Task: estimate the PBEsol, with HSE06's band energies result for CdBeSe2 in I-42d (carriers: holes).
Answer: hole mobility from full matrix elements, along the best axis 68 cm²/(V s), hole mobility in the basal plane, where the crystal is tetragonal, trigonal or hexagonal 58 cm²/(V s), hole mobility along c, where the crystal is tetragonal, trigonal or hexagonal 68 cm²/(V s), weighted hole mobility, the mobility times the density-of-states mass to the power 3/2 38 cm²/(V s), momentum relaxation time of holes 25 fs and size of the Seebeck coefficient with 10¹⁸ holes per cm³, by that model 440 μV/K